DFT results

Task: estimate the r2SCAN+rVV10 with HSE06 band edges result for SrTa2O6(100) on GaP(110).
Answer: Ev(SrTa2O6) - Ev(GaP) -4.29 eV and Ec(SrTa2O6) - Ec(GaP) -1.70 eV

Task: estimate the r2SCAN+rVV10 result for Cs2PtCl6(110) covered by ZnTiO3(10-14).
Answer: interfacial work of separation 0.385 J m⁻², shortest distance across the interface 2.72 angstrom and interface dipole (ID) 0.343 eV